Simulation summary

We ran AM05 on bismuth antimonate (BiSbO4) (space group P1, triclinic) (remark: doubtful: it includes the strain energy of another functional's geometry) and found that its excess enthalpy over a mechanical mixture of C2/c BiO2 and C2/c SbO2 is -3.104 meV per atom.